DFT results

YTiNb₂Ge₂ (space group P4mm), same cell size and shape as YScNb₂Ge₂ | BEEF-vdW | density of states within about 0.2 eV of the Fermi level 0.902 states/eV per atom
Sn₅Ge₄Si₃ (space group P3m1) | PBEsol (remark: without LO-TO splitting) | highest zone-center phonon 357 cm⁻¹
Zr2Se (space group P63/mmc), +0.5% biaxial strain in the (11-20) plane | TPSS | density of states within about 0.2 eV of the Fermi level 0.534 states/eV per atom
HfScInAl (space group I4/mmm) | WC | density of states within about 0.2 eV of the Fermi level 0.960 states/eV per atom